Relaxed structures from a DFT study of SiHCl2 adsorbed on Si-terminated MnP-type RhSi(011) (axes b < a < c) precovered with 4.4 PF3 per nm²

They can include metastable forms and reference structures, such as a clean host or a free molecule. Learned potentials proposed many of the starting structures, and made any amorphous part.

A slab (Cl2F21HP7Rh48Si49), relaxed in rev-vdW-DF2 with the first 48 atoms held:
128
Lattice="13.2151 0 0 -5.5688 11.9845 0 0 0 22.5" pbc="T T F"
Si 12.645 1.027 6
Si 5.431 1.414 6
Si 7.949 4.023 6
Si 0.735 4.41 6
Si 3.253 7.019 6
Si 9.255 7.406 6
Si -1.443 10.016 6
Si 4.559 10.403 6
Rh 10.353 0.718 6.726
Rh 1.421 2.201 6.726
Rh 5.657 3.714 6.726
Rh 9.94 5.197 6.726
Rh 0.961 6.71 6.726
Rh 5.244 8.194 6.726
Rh -3.735 9.707 6.726
Rh 0.548 11.19 6.726
Rh 3.475 0.243 6.992
Rh 7.711 1.756 6.992
Rh -1.221 3.239 6.992
Rh 3.015 4.752 6.992
Rh 7.298 6.235 6.992
Rh -1.681 7.748 6.992
Rh 2.602 9.231 6.992
Rh 6.838 10.744 6.992
Si 3.701 2.543 7.718
Si 9.702 2.93 7.718
Si -0.995 5.539 7.718
Si 5.006 5.926 7.718
Si 7.524 8.535 7.718
Si 0.31 8.922 7.718
Si 2.828 11.531 7.718
Si -4.386 11.918 7.718
Si 0.161 2.173 8.795
Si 6.162 2.559 8.795
Si 8.68 5.169 8.795
Si 1.466 5.556 8.795
Si 3.984 8.165 8.795
Si -3.23 8.552 8.795
Si -0.712 11.161 8.795
Si 5.289 11.548 8.795
Rh 6.848 0.35 9.521
Rh 11.084 1.863 9.521
Rh 2.152 3.346 9.521
Rh 6.388 4.859 9.521
Rh -2.544 6.343 9.521
Rh 1.692 7.856 9.521
Rh 5.975 9.339 9.521
Rh -3.004 10.852 9.521
Rh 4.212 1.405 9.731
Rh -0.463 4.406 9.741
Rh 3.758 5.912 9.728
Rh 8.034 7.394 9.728
Rh -0.942 8.906 9.728
Rh 3.336 10.389 9.722
Rh 7.575 11.909 9.728
Rh 8.469 2.941 9.761
Si 10.478 4.09 10.437
Si 1.883 1.097 10.51
Si 4.449 3.675 10.49
Si -0.243 6.684 10.501
Si 5.709 7.094 10.499
Si 8.282 9.668 10.515
Si 1.018 10.086 10.498
Si 9.16 0.68 10.556
Si 5.592 0.444 11.61
Si 0.86 3.425 11.63
Si 6.953 3.707 11.598
Si 9.426 6.467 11.627
Si 2.323 6.749 11.616
Si 4.696 9.485 11.618
Si -2.383 9.732 11.624
Si 11.659 0.785 11.661
Rh 3.298 0.159 12.2
Rh -1.437 3.152 12.236
Rh 3.013 4.545 12.187
Rh 7.116 6.146 12.194
Rh -1.674 7.551 12.206
Rh 2.423 9.154 12.201
Rh 6.838 10.576 12.198
Rh 7.705 1.54 12.264
Rh 9.124 4.109 12.487
Rh 0.666 1.148 12.846
Rh 5.01 2.566 12.807
Rh 0.305 5.555 12.788
Rh 4.489 7.117 12.821
Rh -0.207 10.115 12.806
Si 5.236 4.91 12.948
Si 6.494 8.336 12.883
Rh 8.817 8.587 12.886
Rh 4.141 11.601 12.874
Si 2.693 2.326 12.968
Si 0.556 7.899 12.963
Si -4.147 10.913 12.952
Si 1.809 11.327 12.962
Si -2.044 5.342 13.094
Si 9.916 1.978 13.201
Si 8.861 4.336 14.75
P 5.357 2.062 14.933
P 0.608 5.018 14.912
P 4.171 6.922 15.029
P -0.688 9.959 14.977
P 4.097 10.991 15.019
P 0.403 1.005 15.063
P 8.536 8.326 15.103
F 6.09 0.754 15.444
Cl 10.509 5.67 15.401
F 3.385 9.635 15.415
F 1.994 4.526 15.488
F -0.286 3.9 15.588
F -1.138 8.562 15.569
Cl 9.654 2.576 15.712
H 7.833 4.722 15.737
F 4.543 5.517 15.69
F 7.895 7.021 15.748
F 7.431 9.301 15.671
F -1.757 10.865 15.71
F 6.201 3.084 15.799
F 2.809 7.141 15.796
F -4.724 11.632 15.76
F 12.284 1.222 15.874
F 1.35 1.912 15.943
F 4.117 1.977 15.912
F 5.37 10.845 15.931
F 0.324 6.145 15.981
F 5.107 7.769 15.978
F 0.515 10.174 15.98
F 3.248 11.882 16.012
F -3.611 8.61 16.226

A slab (Cl2F21HP7Rh48Si49), relaxed in rev-vdW-DF2 with the first 48 atoms held:
128
Lattice="13.2151 0 0 -5.5688 11.9845 0 0 0 22.5" pbc="T T F"
Si 12.645 1.027 6
Si 5.431 1.414 6
Si 7.949 4.023 6
Si 0.735 4.41 6
Si 3.253 7.019 6
Si 9.255 7.406 6
Si -1.443 10.016 6
Si 4.559 10.403 6
Rh 10.353 0.718 6.726
Rh 1.421 2.201 6.726
Rh 5.657 3.714 6.726
Rh 9.94 5.197 6.726
Rh 0.961 6.71 6.726
Rh 5.244 8.194 6.726
Rh -3.735 9.707 6.726
Rh 0.548 11.19 6.726
Rh 3.475 0.243 6.992
Rh 7.711 1.756 6.992
Rh -1.221 3.239 6.992
Rh 3.015 4.752 6.992
Rh 7.298 6.235 6.992
Rh -1.681 7.748 6.992
Rh 2.602 9.231 6.992
Rh 6.838 10.744 6.992
Si 3.701 2.543 7.718
Si 9.702 2.93 7.718
Si -0.995 5.539 7.718
Si 5.006 5.926 7.718
Si 7.524 8.535 7.718
Si 0.31 8.922 7.718
Si 2.828 11.531 7.718
Si -4.386 11.918 7.718
Si 0.161 2.173 8.795
Si 6.162 2.559 8.795
Si 8.68 5.169 8.795
Si 1.466 5.556 8.795
Si 3.984 8.165 8.795
Si -3.23 8.552 8.795
Si -0.712 11.161 8.795
Si 5.289 11.548 8.795
Rh 6.848 0.35 9.521
Rh 11.084 1.863 9.521
Rh 2.152 3.346 9.521
Rh 6.388 4.859 9.521
Rh -2.544 6.343 9.521
Rh 1.692 7.856 9.521
Rh 5.975 9.339 9.521
Rh -3.004 10.852 9.521
Rh 4.212 1.403 9.726
Rh 8.464 2.939 9.75
Rh -0.464 4.406 9.74
Rh 3.757 5.911 9.723
Rh 8.033 7.394 9.728
Rh -0.942 8.904 9.738
Rh 3.336 10.388 9.73
Rh 7.578 11.909 9.732
Si 10.479 4.091 10.422
Si 9.157 0.68 10.541
Si 1.889 1.099 10.495
Si 4.447 3.675 10.499
Si -0.249 6.682 10.523
Si 5.704 7.096 10.508
Si 8.287 9.664 10.518
Si 1.022 10.083 10.51
Si 5.59 0.452 11.619
Si 11.663 0.776 11.645
Si 0.86 3.446 11.626
Si 6.925 3.703 11.594
Si 9.431 6.46 11.625
Si 2.322 6.765 11.621
Si 4.707 9.465 11.622
Si -2.384 9.73 11.626
Rh 3.299 0.169 12.192
Rh 7.696 1.53 12.241
Rh -1.443 3.149 12.228
Rh 3.016 4.571 12.184
Rh 7.115 6.153 12.193
Rh -1.683 7.546 12.246
Rh 2.427 9.155 12.236
Rh 6.853 10.568 12.201
Rh 9.1 4.091 12.439
Rh 0.66 1.154 12.809
Rh 5.008 2.587 12.845
Rh 0.29 5.548 12.817
Rh -0.212 10.128 12.805
Rh 4.16 11.595 12.847
Si 2.693 2.336 12.944
Rh 4.499 7.144 12.853
Si 6.523 8.335 12.927
Rh 8.841 8.587 12.901
Si 5.228 4.935 12.974
Si 0.546 7.901 12.98
Si -4.141 10.923 12.971
Si 1.818 11.327 12.981
Si -2.063 5.313 13.12
Si 9.903 1.971 13.157
Si 8.696 4.251 14.677
P 0.76 5.055 14.925
P 0.214 1.112 14.982
P 5.282 2.137 15.001
P -0.741 10.085 14.967
P 4.33 10.994 14.983
P 4.179 7.038 15.067
P 8.782 8.258 15.113
F 1.881 4.007 15.332
Cl 10.405 5.454 15.39
F 5.209 9.761 15.436
F -2.134 10.578 15.54
F 6.553 1.391 15.57
H 7.586 4.664 15.573
F -0.848 2.051 15.666
Cl 9.357 2.486 15.699
F 8.014 7.025 15.749
F -0.637 8.709 15.748
F 7.415 11.755 15.676
F 4.193 1.326 15.809
F 3.801 5.665 15.753
F 1.24 6.289 15.787
F 2.998 10.626 15.76
F 5.469 7.271 15.947
F 3.2 7.969 15.877
F 7.991 9.36 15.914
F 1.424 1.413 15.951
F 5.351 3.385 15.974
F -0.282 4.543 15.994
F 0.176 10.897 15.96
F -3.182 8.227 16.072
F 4.875 11.981 16.085

A slab (Cl2F21HP7Rh48Si49), relaxed in rev-vdW-DF2 with the first 48 atoms held:
128
Lattice="13.2151 0 0 -5.5688 11.9845 0 0 0 22.5" pbc="T T F"
Si 12.645 1.027 6
Si 5.431 1.414 6
Si 7.949 4.023 6
Si 0.735 4.41 6
Si 3.253 7.019 6
Si 9.255 7.406 6
Si -1.443 10.016 6
Si 4.559 10.403 6
Rh 10.353 0.718 6.726
Rh 1.421 2.201 6.726
Rh 5.657 3.714 6.726
Rh 9.94 5.197 6.726
Rh 0.961 6.71 6.726
Rh 5.244 8.194 6.726
Rh -3.735 9.707 6.726
Rh 0.548 11.19 6.726
Rh 3.475 0.243 6.992
Rh 7.711 1.756 6.992
Rh -1.221 3.239 6.992
Rh 3.015 4.752 6.992
Rh 7.298 6.235 6.992
Rh -1.681 7.748 6.992
Rh 2.602 9.231 6.992
Rh 6.838 10.744 6.992
Si 3.701 2.543 7.718
Si 9.702 2.93 7.718
Si -0.995 5.539 7.718
Si 5.006 5.926 7.718
Si 7.524 8.535 7.718
Si 0.31 8.922 7.718
Si 2.828 11.531 7.718
Si -4.386 11.918 7.718
Si 0.161 2.173 8.795
Si 6.162 2.559 8.795
Si 8.68 5.169 8.795
Si 1.466 5.556 8.795
Si 3.984 8.165 8.795
Si -3.23 8.552 8.795
Si -0.712 11.161 8.795
Si 5.289 11.548 8.795
Rh 6.848 0.35 9.521
Rh 11.084 1.863 9.521
Rh 2.152 3.346 9.521
Rh 6.388 4.859 9.521
Rh -2.544 6.343 9.521
Rh 1.692 7.856 9.521
Rh 5.975 9.339 9.521
Rh -3.004 10.852 9.521
Rh 4.212 1.405 9.731
Rh -0.463 4.405 9.742
Rh 3.758 5.911 9.729
Rh 8.034 7.394 9.728
Rh -0.943 8.906 9.728
Rh 3.335 10.389 9.722
Rh 7.575 11.909 9.728
Rh 8.468 2.941 9.761
Si 10.478 4.089 10.437
Si 1.883 1.097 10.51
Si 4.448 3.675 10.49
Si -0.243 6.684 10.501
Si 5.708 7.094 10.498
Si 8.282 9.668 10.515
Si 1.018 10.086 10.498
Si 9.16 0.679 10.557
Si 5.591 0.444 11.61
Si 0.859 3.424 11.631
Si 6.952 3.706 11.597
Si 9.425 6.467 11.627
Si 2.321 6.748 11.616
Si 4.695 9.485 11.618
Si -2.384 9.731 11.624
Si 11.658 0.785 11.662
Rh 3.297 0.158 12.2
Rh -1.438 3.151 12.237
Rh 3.012 4.544 12.188
Rh 7.114 6.145 12.194
Rh -1.676 7.55 12.205
Rh 2.422 9.153 12.2
Rh 6.838 10.576 12.198
Rh 7.705 1.539 12.265
Rh 9.123 4.108 12.488
Rh 0.666 1.147 12.846
Rh 5.009 2.565 12.807
Rh 0.303 5.554 12.789
Rh 4.488 7.116 12.822
Rh -0.208 10.114 12.806
Si 5.235 4.91 12.948
Si 6.492 8.335 12.883
Rh 8.816 8.587 12.889
Rh 4.139 11.6 12.876
Si 2.692 2.325 12.969
Si 0.555 7.898 12.963
Si -4.148 10.912 12.952
Si 1.807 11.326 12.962
Si -2.046 5.342 13.094
Si 9.915 1.977 13.202
Si 8.856 4.335 14.749
P 5.353 2.061 14.934
P 0.602 5.015 14.912
P 4.167 6.92 15.029
P -0.693 9.956 14.976
P 4.09 10.989 15.02
P 0.402 1.002 15.063
P 8.53 8.328 15.105
F 6.078 0.748 15.446
Cl 10.503 5.671 15.401
F 3.374 9.634 15.415
F 1.987 4.522 15.49
F -0.293 3.897 15.586
F -1.147 8.559 15.564
Cl 9.648 2.577 15.716
H 7.825 4.722 15.734
F 4.538 5.514 15.69
F 7.423 9.304 15.668
F -1.762 10.863 15.708
F 6.203 3.077 15.8
F 7.889 7.025 15.753
F 2.803 7.136 15.793
F -4.72 11.63 15.759
F 12.282 1.212 15.875
F 1.345 1.911 15.945
F 4.113 1.983 15.912
F 5.359 10.842 15.938
F 0.317 6.141 15.983
F 5.099 7.767 15.98
F 0.508 10.166 15.981
F 3.237 11.881 16.01
F -3.62 8.617 16.231

A slab (Cl2F21HP7Rh48Si49), relaxed in rev-vdW-DF2 with the first 48 atoms held:
128
Lattice="13.2151 0 0 -5.5688 11.9845 0 0 0 22.5" pbc="T T F"
Si 12.645 1.027 6
Si 5.431 1.414 6
Si 7.949 4.023 6
Si 0.735 4.41 6
Si 3.253 7.019 6
Si 9.255 7.406 6
Si -1.443 10.016 6
Si 4.559 10.403 6
Rh 10.353 0.718 6.726
Rh 1.421 2.201 6.726
Rh 5.657 3.714 6.726
Rh 9.94 5.197 6.726
Rh 0.961 6.71 6.726
Rh 5.244 8.194 6.726
Rh -3.735 9.707 6.726
Rh 0.548 11.19 6.726
Rh 3.475 0.243 6.992
Rh 7.711 1.756 6.992
Rh -1.221 3.239 6.992
Rh 3.015 4.752 6.992
Rh 7.298 6.235 6.992
Rh -1.681 7.748 6.992
Rh 2.602 9.231 6.992
Rh 6.838 10.744 6.992
Si 3.701 2.543 7.718
Si 9.702 2.93 7.718
Si -0.995 5.539 7.718
Si 5.006 5.926 7.718
Si 7.524 8.535 7.718
Si 0.31 8.922 7.718
Si 2.828 11.531 7.718
Si -4.386 11.918 7.718
Si 0.161 2.173 8.795
Si 6.162 2.559 8.795
Si 8.68 5.169 8.795
Si 1.466 5.556 8.795
Si 3.984 8.165 8.795
Si -3.23 8.552 8.795
Si -0.712 11.161 8.795
Si 5.289 11.548 8.795
Rh 6.848 0.35 9.521
Rh 11.084 1.863 9.521
Rh 2.152 3.346 9.521
Rh 6.388 4.859 9.521
Rh -2.544 6.343 9.521
Rh 1.692 7.856 9.521
Rh 5.975 9.339 9.521
Rh -3.004 10.852 9.521
Rh 4.21 1.402 9.725
Rh -0.461 4.406 9.738
Rh 3.758 5.911 9.731
Rh 8.035 7.396 9.729
Rh -0.943 8.903 9.732
Rh 3.336 10.389 9.722
Rh 7.576 11.908 9.729
Rh 8.467 2.941 9.754
Si 10.48 4.089 10.428
Si 9.163 0.68 10.549
Si 1.882 1.1 10.51
Si 4.448 3.669 10.504
Si -0.245 6.682 10.511
Si 5.709 7.095 10.496
Si 8.281 9.668 10.514
Si 1.016 10.088 10.499
Si 5.59 0.462 11.614
Si 0.867 3.428 11.634
Si 6.943 3.704 11.598
Si 9.425 6.463 11.624
Si 2.314 6.747 11.616
Si 4.696 9.482 11.617
Si -2.38 9.731 11.622
Si 11.662 0.783 11.662
Rh 3.302 0.165 12.192
Rh 7.71 1.538 12.244
Rh -1.432 3.151 12.224
Rh 3.017 4.548 12.197
Rh 7.113 6.145 12.189
Rh -1.68 7.549 12.223
Rh 2.417 9.153 12.197
Rh 6.84 10.573 12.202
Rh 9.121 4.101 12.467
Rh 0.672 1.147 12.846
Rh 0.304 5.559 12.801
Rh 4.484 7.122 12.812
Rh -0.213 10.121 12.813
Rh 5.019 2.576 12.856
Si 6.495 8.335 12.892
Rh 8.819 8.579 12.885
Si -4.144 10.91 12.947
Rh 4.14 11.598 12.87
Si 2.702 2.327 12.98
Si 5.239 4.917 12.969
Si 0.551 7.904 12.976
Si 1.807 11.328 12.958
Si -2.047 5.329 13.087
Si 9.921 1.975 13.201
Si 8.835 4.279 14.723
P 0.597 4.995 14.919
P 5.38 2.05 14.981
P 4.123 6.97 15.011
P -0.77 10.017 14.966
P 4.138 10.958 15.003
P 0.411 0.986 15.063
P 8.594 8.233 15.091
Cl 10.467 5.579 15.431
F 3.288 9.678 15.396
F 6.621 1.189 15.457
F 1.986 4.512 15.501
Cl 9.686 2.517 15.648
F -0.286 3.85 15.564
F -2.106 10.619 15.554
H 7.748 4.54 15.699
F 4.478 5.588 15.711
F 7.864 6.932 15.656
F 2.737 7.195 15.738
F -0.85 8.602 15.673
F -4.725 11.606 15.745
F 4.274 1.279 15.81
F 7.601 9.239 15.785
F 5.451 10.627 15.802
F 12.293 1.186 15.885
F 1.368 1.88 15.951
F 5.595 3.233 16.006
F 0.287 6.091 16.013
F 5.038 7.84 15.96
F 0.233 10.665 16.001
F 3.477 11.876 16.105
F -3.487 8.339 16.182

A slab (F21P7Rh48Si48), relaxed in rev-vdW-DF2 with the first 48 atoms held:
124
Lattice="13.2151 0 0 -5.5688 11.9845 0 0 0 22.5" pbc="T T F"
Si 12.645 1.027 6
Si 5.431 1.414 6
Si 7.949 4.023 6
Si 0.735 4.41 6
Si 3.253 7.019 6
Si 9.255 7.406 6
Si -1.443 10.016 6
Si 4.559 10.403 6
Rh 10.353 0.718 6.726
Rh 1.421 2.201 6.726
Rh 5.657 3.714 6.726
Rh 9.94 5.197 6.726
Rh 0.961 6.71 6.726
Rh 5.244 8.194 6.726
Rh -3.735 9.707 6.726
Rh 0.548 11.19 6.726
Rh 3.475 0.243 6.992
Rh 7.711 1.756 6.992
Rh -1.221 3.239 6.992
Rh 3.015 4.752 6.992
Rh 7.298 6.235 6.992
Rh -1.681 7.748 6.992
Rh 2.602 9.231 6.992
Rh 6.838 10.744 6.992
Si 3.701 2.543 7.718
Si 9.702 2.93 7.718
Si -0.995 5.539 7.718
Si 5.006 5.926 7.718
Si 7.524 8.535 7.718
Si 0.31 8.922 7.718
Si 2.828 11.531 7.718
Si -4.386 11.918 7.718
Si 0.161 2.173 8.795
Si 6.162 2.559 8.795
Si 8.68 5.169 8.795
Si 1.466 5.556 8.795
Si 3.984 8.165 8.795
Si -3.23 8.552 8.795
Si -0.712 11.161 8.795
Si 5.289 11.548 8.795
Rh 6.848 0.35 9.521
Rh 11.084 1.863 9.521
Rh 2.152 3.346 9.521
Rh 6.388 4.859 9.521
Rh -2.544 6.343 9.521
Rh 1.692 7.856 9.521
Rh 5.975 9.339 9.521
Rh -3.004 10.852 9.521
Rh 4.208 1.402 9.73
Rh 8.454 2.912 9.722
Rh -0.476 4.393 9.733
Rh 3.755 5.913 9.742
Rh 8.035 7.398 9.724
Rh -0.939 8.904 9.726
Rh 3.338 10.391 9.728
Rh 7.579 11.906 9.734
Si 9.166 0.68 10.52
Si 1.889 1.106 10.522
Si 4.449 3.678 10.518
Si 10.45 4.077 10.461
Si -0.23 6.669 10.525
Si 5.71 7.104 10.491
Si 8.283 9.671 10.524
Si 1.018 10.084 10.505
Si 5.584 0.47 11.61
Si 11.706 0.787 11.642
Si 6.996 3.764 11.599
Si 9.413 6.492 11.608
Si 2.302 6.755 11.632
Si 4.712 9.477 11.62
Si -2.374 9.754 11.616
Si 0.917 3.465 11.65
Rh 3.303 0.172 12.226
Rh 7.721 1.574 12.219
Rh 7.11 6.174 12.179
Rh -1.662 7.576 12.213
Rh 2.423 9.17 12.216
Rh 6.862 10.568 12.23
Rh -1.367 3.17 12.264
Rh 3.034 4.564 12.255
Rh 9.211 4.165 12.466
Rh 0.688 1.152 12.821
Rh 5.056 2.601 12.824
Rh 0.322 5.602 12.848
Rh 4.483 7.149 12.798
Rh -0.204 10.162 12.831
Rh 4.156 11.603 12.82
Si 6.511 8.349 12.945
Rh 8.837 8.551 12.877
Si 9.924 1.993 13.017
Si 2.733 2.34 13.038
Si 5.274 4.945 12.984
Si -2.034 5.352 12.981
Si 0.549 7.948 13.016
Si -4.127 10.9 13.003
Si 1.829 11.344 12.959
P 5.738 2.276 14.914
P 0.27 1.091 15.007
P 0.411 5.208 15.04
P 4.053 7.096 14.979
P 8.916 7.745 14.966
P -0.802 10.25 14.97
P 4.272 11.201 15.013
F 6.845 3.275 15.442
F 6.388 0.947 15.495
F -3.133 6.814 15.502
F 7.728 6.829 15.483
F 2.657 7.436 15.637
F -1.666 9.099 15.622
F -1.614 11.467 15.578
F 12.094 1.435 15.673
F -0.598 4.196 15.725
F 3.272 10.184 15.701
F 5.589 10.726 15.742
F 1.718 4.742 15.79
F 4.334 5.75 15.774
F -5.01 11.734 15.805
F 9.508 0.451 15.944
F 1.18 2.018 15.909
F 4.956 8.017 15.894
F 0.065 6.451 15.957
F 0.369 10.226 16.027
F 4.69 2.503 16.076
F 8.883 8.784 16.15
